bare Mo(110), surface Mo atom (bonded to 10 Mo, and to O of the adsorbate; 0.1 Å above the adsorbate-free surface's top heavy atom; one of 2 alike) beside the adsorbed product of the step OMe* → H2C=O* + H* (earlier: OMe is adsorbed alone), coverage 0.89 per nm²; PBEsol ΔSCF on r2SCAN+rVV10 geometries (remark: the product may have lower forms); molybdenum 3d5/2 electron binding energy below the Fermi level after calibration against a single experimental peak: 227.83 eV; Mo 3d5/2 chemical shift referenced to the substrate's own Mo 3d5/2 line: -0.06 eV
NH adsorbed on bare RuAl(110), coverage 1.00 per nm², intact; r2SCAN+rVV10 (remark: this method missed its lab check); energy of adsorption, negative when adsorption is favorable: -5.04 eV
a-InGaZnO4, O atom (bonded to 1 In, 1 Ga and 2 Zn; 3.47 Å from the defect) at an O vacancy (charge 0; the missing O was bonded to 2 In, 1 Ga and 1 Zn; nearest metals In at 2.1 Å, Zn at 2.2 Å, In at 2.3 Å, Ga at 2.4 Å and Zn at 3.3 Å); HSE06 on r2SCAN geometries (remark: such values missed their lab check; a learned potential made the glass); ¹⁷O quadrupole coupling constant (C_Q): -2.47 MHz
surface reaction CH3CHO_ads → CH2CHO_ads + H_ads on single-crystal Ru(0001); RPBE//rev-vdW-DF2; activation energy from the adsorbed reactant: 0.34 eV; energy of the activated complex relative to the reactant in the gas phase: 0.15 eV
monoclinic HfO2 (space group P21/c), Fe on Hf's site, charge 0, spin 2, about C1 symmetry, nucleus: O with 1 Fe at 1.89 Å and 2 Hf at 2.08 to 2.09 Å, 1.89 Å from the atom with the most spin; DD-PBE0 on HSE06 geometries (remark: the ground state is unsure); isotropic hyperfine interaction with the oxygen-17 nucleus: -4.58 MHz; A_dip(¹⁷O) (A∥ = A_iso + 2A_dip): 4.28 MHz; ¹⁷O C_Q: -6.34 MHz; integrated spin magnetization in the atom's Voronoi volume: -0.043 electrons
Sb-substituted SiGe (F-43m, 1.56% Sb occupancy on the Ge site, 3.7×10²⁰ cm⁻³), ordered alloy, periodic array of neutral dopants, at the undoped r2SCAN lattice, no spin-orbit coupling; HSE06 on r2SCAN geometries (remark: not checked against measurements); rigid-band Fermi level above the CBM of the pristine host at the same electron density: 0.155 eV; rigid-band DOS at E_F of the host at the same n-type carrier concentration: 3.6e+21 per eV per cm³
aqueous conversion of [Cu(C4H3O6)(H2O)3]⁻ (square pyramidal, doublet, ligand bound by 1 alcohol O and 1 carboxyl O, protonated at alcohol O) to [Cu(C4H4O6)(OH)(H2O)]⁻ (square pyramidal, doublet, ligand bound by 1 alcohol OH and 2 carboxyl O, protonated at alcohol O and coordinated alcohol O), balanced by liquid water; ligand, in any protonation state: L-tartrate; r2SCAN-D4/SMD//B3LYP-D4 with no outer waters (remark: not checked against measurements); standard Gibbs free energy change at 25 °C: 2.1 kJ/mol
β-Si3N4(0001) with 6.0 NH2 and 6.0 NH per nm², band of the N-H stretch of hydrogen-bonded NH2 bonded to two Si (the higher in wavenumber of 2 such; one mode per cell) at the reacting site after the step N-H* + MoCl5 → N-MoCl4* + HCl, 1.5 nm² cell; DFT-PBEsol (remark: the product may have lower forms); average interatomic distance in the bonds that stretch: 1.052 Å
isolated neutral K–Lu atom pair, lowest electronic state found, relative to the separate atoms; scalar-relativistic PBE0 (remark: not checked against measurements); V(r = 0.3 Å): 7803.2 eV; V(r = 0.35 Å): 5197.9 eV; V(r = 0.4 Å): 3582.9 eV; V(r = 0.45 Å): 2507.1 eV; V(r = 0.5 Å): 1786.5 eV; V(r = 0.6 Å): 973.7 eV
gaseous HfO2, name: hafnium dioxide; CCSD(T)//ωB97X-D3(BJ); ionization energy (adiabatic): 9.06 eV
gas-phase reaction GeCl3(NHiPr) → GeHCl3 + HN=CMe2; ωB97M(2)//PBE0-D3(BJ) (remark: not checked against measurements); 298 K reaction enthalpy: 105.5 kJ/mol
one In atom on free-standing monolayer h-BN with a 21.8° tilt boundary of pentagons and heptagons, with B-B bonds, at the transition state for passing through; r2SCAN+rVV10; E_def of the sheet: 7.93 eV
zinc-blende ZnSe (space group F-43m), P on Zn's site; hybrid DFT (HSE06) (remark: the host's gap may be too narrow); transition level ε(+/0) measured from the VBM: 1.54 eV; transition level ε(+/0) measured down from the CBM: 0.88 eV; transition level ε(0/−) measured from the VBM: 2.07 eV; transition level ε(0/−) measured down from the CBM: 0.36 eV; vs lab value: ZnSe (F-43m): defect level above the valence band 600 meV, or 0.6 eV (for P, acceptor), defect level above the valence band 90 meV (for P, shallow acceptor, approximate)
gas-phase ion-pair formation e⁻ + AlMe3(C2H4) → AlMe2(C2H4)⁺ + CH3⁻ + e⁻; r2SCAN-D4//ωB97X-D3(BJ) (remark: not checked against measurements); E_th (thermochemical, 0 K): 8.89 eV
a-Al2O3 with chemisorbed Mo(NtBu)2(NMe2) (OH: 7.2 nm⁻², bound through O, formed from Mo(NtBu)2(NMe2)2 + O-H* with HNMe2 released), reaction Mo(NtBu)2(NMe2)* + H2 → MoH(NtBu)2* + HNMe2, 2.22 nm² cell, gas at 10 Pa; transition-state theory on HSE06-D3(BJ)//r2SCAN+rVV10 (remark: not checked against measurements; one patch of a glass that a learned potential made; the precursor's own reaction is doubtful; the slab has a lower form); Arrhenius activation energy of the reaction from the adsorbed state at 250 °C: 1.50 eV; common logarithm of the forward reaction rate coefficient (per second, from the adsorbed state) at 250 °C: -3.9; log10 k_r (reverse reaction, k_r in s⁻¹) at 250 °C: 0.9; Arrhenius-form activation energy for release of the gaseous product from the surface at 250 °C: 1.02 eV; log10 of the desorption rate constant of the gaseous product in s⁻¹ at 250 °C: 8.5; base-10 logarithm of the reactive sticking coefficient, 250 °C: -16.8
α-germanium, substitutional Sn, at the measured lattice, charge 0; DFT (r2SCAN); average partial charge from Bader analysis of 4 germanium atoms 2.6 Å away from the defect center: -0.10 e; average partial charge from Bader analysis of 11 germanium atoms 4.0 Å away from the defect center: 0.00 e; average partial charge from Bader analysis of 4 germanium atoms 4.7 Å away from the defect center: 0.00 e
gaseous tris(acetylacetonato)gallium (Ga(acac)3), O atom (bonded to C and Ga; one of 6 alike), isolated molecule; HSE06 ΔSCF on r2SCAN+rVV10 geometries (remark: its lab check passed, but lacked some of these elements); O 1s photoelectron peak position on a vacuum-referenced binding-energy scale calibrated with one experimental line: 536.74 eV; oxygen 1s core-electron binding energy shift (ΔCEBE) from O bonded to 2 H in gaseous H2O: -3.16 eV
ZrF(OH)2⁻(g) → Zr(OH)2⁻(g) + F(g); ωB97M-V//ωB97X-D3(BJ) (remark: not checked against measurements); fragmentation energy at 0 K: 6.81 eV
adsorbate-free Ir (111) facet, C atom (in CH3; bonded to 3 H, and to Ir of the surface) of the adsorbed product of the step GaMe3 → GaMe2* + Me*, coverage 0.98 per nm²; PBEsol ΔSCF on r2SCAN+rVV10 geometries (remark: its lab check passed, but had no case like this; the product may have lower forms); carbon 1s electron binding energy below the Fermi level after calibration against a single experimental peak: 282.82 eV
gas-phase reaction Al(hfac)Cl2 → AlCl2 + hfac, hfac: hexafluoroacetylacetonate; a collision-limit estimate on CCSD(T)//PBE0-D3(BJ) with Lindemann falloff (remark: not checked against measurements); upper bound on the rate constant as log10(k/s⁻¹), 300 °C, 100 Pa N2: -31.0
bare W(110), reaction Mo(PhEt)2 → C16H19Mo* + H* (by C-H scission; Mo(PhEt)2 = bis(ethylbenzene)molybdenum) at a full inhibitor layer of (dimethylamino)trimethylsilane (bound by SiMe3(NMe2) → SiC5H14N* + ½ H2; 2.0 per nm²), less one molecule per cell,, 1.48 nm² cell; rev-vdW-DF2//r2SCAN+rVV10 (remark: not checked against measurements; a structure isn't fully relaxed); transition-state level, with the zero of energy at the separated reactants: -1.91 eV; increase in TS energy caused by the inhibitor, relative to the uninhibited surface, each at its best site: 1.34 eV; reaction energy with the products still adsorbed, referenced to the separated reactants: -2.86 eV
an O vacancy near the interface of GeO2 on Ge(001), 4.9 Å into the amorphous GeO2 from interface 2, at a site bonded to 2 Ge; DFT (r2SCAN) (remark: one site in one model; the same calculation in HSE06 missed its lab check); effective correlation energy U_eff at charge state -1: -0.80 eV
tungsten disilicide (space group I4/mmm, no. 139), unsupported nanowire of diameter 1.26 nm with its axis along [100], made, 30 atoms per repeat, as W10Si20; DFT (r2SCAN) (remark: this method missed its lab check on elements' work functions); WF: 4.67 eV
charge-compensated Ca-doped tetragonal HfO2 (P42/nmc) with Ca on 9.38% of cation sites and vacancies on 4.69% of O sites, stress-free, one quasi-random Hf29Ca3O61 cell; DFT-PBEsol (remark: not checked against measurements; the tetragonal cell is distorted, and is tetragonal only on average; nearer to cubic than to tetragonal); shortest edge length of the pseudo-cubic unit cell: 5.093 Å; b_pc (a_pc ≤ b_pc ≤ c_pc): 5.101 Å; length of the longest pseudocubic cell edge: 5.105 Å
osmium (space group P6_3/mmc, no. 194), freestanding 2.38 nm thick membrane with (0001) surface orientation, made, 11 atomic layers, 300 K, current along [1-100]; PBEsol on rescaled r2SCAN geometries (remark: not checked against measurements); ballistic conductance per width G/W at -0.2 eV relative to the Fermi level: 38.8 G₀/nm; ballistic conductance per width G/W at -0.1 eV relative to the Fermi level: 38.2 G₀/nm; ballistic conductance per width G/W at +0.1 eV relative to the Fermi level: 37.9 G₀/nm; ballistic conductance per width G/W at +0.2 eV relative to the Fermi level: 37.8 G₀/nm
P substitution for Ti at the (011) TB of C54 TiSi2, most stable site, one solute atom per 1.13 nm², with a the shortest axis and c the longest; DFT (r2SCAN); smallest P-Si spacing around the P solute: 2.29 Å; smallest P-Ti spacing around the P solute: 2.72 Å; net atomic charge of the P solute (Bader): -0.99 e; volume of the Voronoi polyhedron around the P solute: 15.9 Å^3
clean NiAl(110) surface, O atom (bonded to H and O) of intact adsorbed H2O2, coverage 1.08 per nm²; PBEsol ΔSCF on r2SCAN+rVV10 geometries (remark: not checked against measurements; at best metastable, as a reacted form is lower); O 1s binding energy plus the adsorbate-free surface's work function, minus the 1s binding energy of O bonded to H and O in gas-phase H2O2: -4.57 eV
anatase TiO2 supercell of 8 formula units with 1 Al and 1 V substituting for Ti, lowest arrangement found, stress-free, space group P2, the ideal anatase cell's axes a ≤ b; PBEsol on r2SCAN+rVV10 geometries (remark: not checked against measurements); site-averaged aa component of the V Born effective charge tensor: 6.08 e; average Born effective charge of V along the b axis: 6.08 e; average dynamical effective charge of vanadium in the c direction: 6.62 e; site-averaged aa component of the O Born effective charge tensor: -3.07 e; average Born effective charge of O along the b axis: -3.07 e; average dynamical effective charge of oxygen in the c direction: -2.75 e
gas-phase reaction MgCp(iPr) → MgCp + iPr; ωB97M(2)//PBE0-D3(BJ) (remark: not checked against measurements); bond dissociation enthalpy at 298 K: 214.5 kJ/mol
surface reaction SiSiSi_ads → Si2_ads + Si_ads on single-crystal Rh(111); optB88-vdW//rev-vdW-DF2 (remark: the same calculation in rev-vdW-DF2 missed its lab check; an adsorbate's atoms are at most weakly bonded to each other); activation energy from the adsorbed reactant: 0.09 eV
HZO (space group Pc, no. 7), Si interstitial defect, an ordered alloy, in the lowest form on its migration path; DFT (r2SCAN) (remark: a rival form or path lies close; not checked against measurements); relaxation volume (charge state +4, electron reservoir at the VBM): 18.7 Å^3; relaxation volume in charge state +4 with the Fermi level at the conduction band minimum: 27.0 Å^3
cerium-doped ZrO2 in the polar Pca2_1 phase, Ce on 6.25% of cation sites, (001) film at -3% biaxial strain, one quasi-random Zr30Ce2O64 cell, uniform polarization reversal with the polar and spacer layers swapping roles; r2SCAN+rVV10 (remark: not checked against measurements); polarization switching barrier: 35.4 meV per formula unit; total energy change on polarization reversal with the dopant configuration frozen: 0.0 meV per formula unit; c-axis spontaneous polarization, half the polarization change on switching: 60.6 μC cm⁻²